DFT results

We ran r2SCAN+rVV10 on the reaction Te (adatom) + As (top layer) → Te (top layer) + As (adatom) (an adatom's exchange into the top layer) on clean InAs(110) (1.57 nm² cell) (remark: not checked against measurements; a lower path may exist) and found that its E_a is 1.18 eV and its E_a,rev is 0.81 eV.
When the ligand transfer F* + Zn(CH3)2 → CH3* + ZnF(CH3), which hands CH3 to a top Si atom (originally bonded to 3 O and 1 F) on α-cristobalite SiO2(101) with 4.9 F per nm² (1.63 nm² cell) is calculated with r2SCAN+rVV10 (remark: this method missed its lab check on barriers), the intrinsic barrier from the adsorbed state is 1.25 eV, the relative energy of the transition state, with the separated reactants as zero is 0.88 eV, the barrier for the reverse step, starting from the adsorbed products is 1.15 eV and the E_a,overall (largest rise from any state to a later one, incl. desorption) is 1.25 eV.
We ran r2SCAN+rVV10 on the reaction SiHCl3(g) → SiHCl2* + Cl* (dissociative adsorption) at two top atoms that surface each other across a trough (bare Si and bare Si) on otherwise H-terminated Si(110) (1.25 nm² cell) (remark: this method missed its lab check on barriers) and found that its forward reaction barrier from the adsorbed state is 0.37 eV, its ΔE‡ measured from the infinitely separated reactants is 0.07 eV, its E_a,rev is 2.25 eV and its overall energy barrier (largest rise from any state to a later one) is 0.37 eV.
When the reaction AlCl3(g) + H* → AlCl2* + HCl(g) (exchange with a surface group; the molecule's Cl atom bonds to the surface group's H atom, and the rest of the molecule stays on the surface) at a surface Al atom on H-terminated AlN(0001) (H on three top atoms in four, 1.00 nm² cell) is calculated with r2SCAN+rVV10 (remark: not checked against measurements; a higher saddle may lie on the way; a lower path may exist; the barrier may be largely the molecule's release from another site), the forward reaction barrier from the adsorbed state is 2.93 eV, the ΔE‡ measured from the infinitely separated reactants is -0.17 eV and the ΔE‡_rev (adsorbed products) is 0.56 eV.
When the reaction OH* + imidazole → N2C3H3* + H2O on OH-terminated amorphous Al2O3 (7.2 OH nm⁻²) (1.11 nm² cell) is calculated with HSE06-D3(BJ)//r2SCAN+rVV10 (remark: r2SCAN+rVV10 missed its lab check on barriers; one patch of a glass that a learned potential made; other bonds change too; the slab has a lower form), the transition-state energy relative to the adsorbed state is 1.42 eV and the transition-state level, with the zero of energy at the separated reactants is -0.09 eV.
We ran HSE06-D3(BJ)//r2SCAN+rVV10 on the reaction Cl* + H* → HCl(g) (recombinative desorption) with one atom from each of two neighbouring top atoms that aren't dimerised (GeH-Cl and GeH-H) on otherwise H-covered Si(001)-2×1, with its top three layers of Ge (2.36 nm² cell) (remark: r2SCAN+rVV10 missed its lab check on barriers; a lower path may exist) and found that its E_a is 1.99 eV and its ΔE‡_rev (adsorbed products) is 1.67 eV.
We ran r2SCAN+rVV10 on the reaction SiCl2(g) + H* → SiHCl2* (insertion in a surface bond) at a surface Ge atom on H-terminated Ge(001)-(2×1) (2.56 nm² cell) (remark: not checked against measurements) and found that its forward reaction barrier from the adsorbed state is 0.62 eV, its ΔE‡ measured from the infinitely separated reactants is -0.10 eV, its E_a,rev is 2.10 eV and its overall energy barrier (largest rise from any state to a later one) is 0.62 eV.
We ran HSE06-D3(BJ)//r2SCAN+rVV10 on the ligand transfer F* + AlCl(CH3)2 → Cl* + AlF(CH3)2, which hands Cl to a top Zr atom (originally bonded to 5 F and 3 O) on F-terminated m-ZrO2(-111) (18.0 F nm⁻²) (1.33 nm² cell) (remark: r2SCAN+rVV10 missed its lab check on barriers; a higher saddle may lie on the way; the barrier may be largely the molecule's release from another site; the starting site has a lower form; the surface is metastable, as it has a lower form) and found that its intrinsic barrier from the adsorbed state is 0.87 eV, its relative energy of the transition state, with the separated reactants as zero is -0.74 eV and its barrier for the reverse step, starting from the adsorbed products is 0.73 eV.
We ran RPBE//r2SCAN+rVV10 on the reaction imidazole → N2C3H3* + H* (by N-H scission) on bare Mo(110) (1.12 nm² cell) (remark: r2SCAN+rVV10 missed its lab check on barriers) and found that its transition-state energy relative to the adsorbed state is 0.90 eV and its transition-state level, with the zero of energy at the separated reactants is -0.02 eV.
When the reaction SiH4(g) + H* → SiH3* + H2(g) (exchange with a surface group; the molecule's Si atom gives one of its own H atoms to the leaving group, and takes the surface's) at a surface Si atom on H-covered Si0.75Ge0.25(001)-(2×1) under −1.0% epitaxial strain, commensurate with Si (2.36 nm² cell) is calculated with RPBE//r2SCAN+rVV10 (remark: not checked against measurements; one random arrangement of the alloy), the forward reaction barrier from the adsorbed state is 2.34 eV, the ΔE‡ measured from the infinitely separated reactants is 2.52 eV, the ΔE‡_rev (adsorbed products) is 2.51 eV and the E_a,overall incl. desorption (largest energy increase from any state to a later one) is 2.52 eV.
We ran RPBE//r2SCAN+rVV10 on the reaction Ge2H6(g) → GeH3* + GeH3* (dissociative adsorption) at the two atoms of one dimer (bare Si and bare Si) on H-precovered Si(001)-(2×1), reaction site excepted, with one C atom as the nearest non-bonded top-layer neighbour of like type (2.36 nm² cell) (remark: r2SCAN+rVV10 missed its lab check on barriers; a lower path may exist) and found that its forward reaction barrier from the adsorbed state is 0.48 eV, its ΔE‡ measured from the infinitely separated reactants is 0.54 eV and its overall energy barrier (largest rise from any state to a later one) is 0.54 eV.
When the reaction Si-H + HF → Si-F + H2 of one molecule with one Si-H bond in hydrogenated amorphous silicon, with 10% H (modelled as H12Si108) (at one 1.5 Å bond picked as typical, with the attacked Si bonded to H at 1.50, Si at 2.35, Si at 2.36 and Si at 2.36 Å, and the leaving H to 1 Si) is calculated with rev-vdW-DF2 on r2SCAN+rVV10 geometries (remark: barely checked against measurements; a learned potential made the glass; probably about 0.2 eV too low, to judge by coupled cluster on molecules), the activation energy relative to the molecule's lowest-energy state next to the bond is 1.46 eV.
When the reaction SiH4(g) → SiH3* + H* (dissociative adsorption) at the two atoms of one dimer (bare Si and bare Si) on clean Si(001)-(2×1) with one As atom in the nearest equivalent top-layer site not bonded to the reaction site (2.36 nm² cell) is calculated with rev-vdW-DF2//r2SCAN+rVV10 (remark: r2SCAN+rVV10 missed its lab check on barriers), the forward reaction barrier from the adsorbed state is 0.38 eV, the ΔE‡ measured from the infinitely separated reactants is -0.02 eV, the E_a,rev is 2.07 eV and the overall energy barrier (largest rise from any state to a later one) is 0.38 eV.
When the reaction Hf(NEtMe)4 → C12H31HfN4* + H* (by C-H scission; Hf(NEtMe)4 = tetrakis(ethylmethylamido)hafnium) on pristine Ru(0001) (1.01 nm² cell) is calculated with rev-vdW-DF2//r2SCAN+rVV10 (remark: r2SCAN+rVV10 missed its lab check on barriers; crowded by its periodic images), the transition-state energy relative to the adsorbed state is 0.39 eV and the transition-state level, with the zero of energy at the separated reactants is -2.70 eV.
When the reaction ZnEt2 → ZnEt* + Et* (dissociative adsorption) on bare Cu(111) (0.88 nm² cell) is calculated with r2SCAN+rVV10 (remark: this method missed its lab check on barriers; no saddle was found; the barrier from the intact adsorbed state is unknown), the activation barrier relative to the start of the reaction pathway is 0.00 eV.
We ran optB88-vdW//r2SCAN+rVV10 on the reaction GaMe3 → GaMe2* + Me* (GaMe3 = trimethylgallium) on OH-terminated amorphous HfO2 (6.7 OH nm⁻²) (1.19 nm² cell) (remark: r2SCAN+rVV10 missed its lab check on barriers; one patch of a glass that a learned potential made) and found that its transition-state energy relative to the adsorbed state is 0.72 eV and its transition-state level, with the zero of energy at the separated reactants is -0.32 eV.
When the ligand transfer F* + Si(CH3)4 → CH3* + SiF(CH3)3, which hands CH3 to a top Hf atom (originally bonded to 6 F) on amorphous HfF4 (1.39 nm² cell) is calculated with r2SCAN+rVV10 (remark: this method missed its lab check on barriers; one site of one small amorphous model; the barrier may be largely the molecule's release from another site), the intrinsic barrier from the adsorbed state is 1.32 eV, the relative energy of the transition state, with the separated reactants as zero is 0.79 eV, the barrier for the reverse step, starting from the adsorbed products is 1.15 eV and the E_a,overall (largest rise from any state to a later one, incl. desorption) is 1.32 eV.
We ran rev-vdW-DF2//r2SCAN+rVV10 on the reaction BuCCH → C6H10* (in which its C bonds to the surface's N; BuCCH = 1-hexyne) on pristine TiN(100) (1.16 nm² cell) (remark: r2SCAN+rVV10 missed its lab check on barriers) and found that its transition-state energy relative to the adsorbed state is 0.72 eV and its transition-state level, with the zero of energy at the separated reactants is -0.07 eV.
When the etch step (*N)2(*NH)Si(OH) + HF(g) → (*N)2(*NH)SiF + H2O(g) (HF replacing OH, with a neighbouring group of the surface as the proton's relay) on β-Si3N4(0001) with surface group densities of 6.0 nm⁻² for OH and 6.0 nm⁻² for NH (1.50 nm² cell) is calculated with HSE06-D3(BJ)//r2SCAN+rVV10 with a CCSD(T) cluster correction (remark: r2SCAN+rVV10 missed its lab check on barriers; a higher saddle may lie on the way; the saddle covers only a later part of the step; the surface is metastable, as it has a lower form), the ΔE‡ relative to the adsorbed reactants is 1.99 eV and the transition-state energy minus the sum of the isolated reactant energies is 1.47 eV.
When the reaction H2 → H* + H* (dissociative adsorption) on pristine Rh(111) surface (0.99 nm² cell) is calculated with r2SCAN+rVV10 (remark: this method missed its lab check on barriers; r2SCAN+rVV10's magnetism here may be an artefact), the forward reaction barrier from the adsorbed state is 0.01 eV, the ΔE‡ measured from the infinitely separated reactants is -0.63 eV and the E_a,rev is 0.60 eV.
When the reaction N-H* + BCl3 → N-BCl2* + HCl on amorphous Si2N2O (1.7 NH2/nm², 3.4 OH/nm², 3.4 NH/nm²) (1.18 nm² cell) is calculated with ωB97M-V//r2SCAN+rVV10 (remark: r2SCAN+rVV10 missed its lab check on barriers; includes a surface proton's move; its edge-sharing tetrahedra may be unusually reactive; one patch of a glass that a learned potential made; the slab has a lower form), the transition-state energy relative to the adsorbed state is 0.80 eV.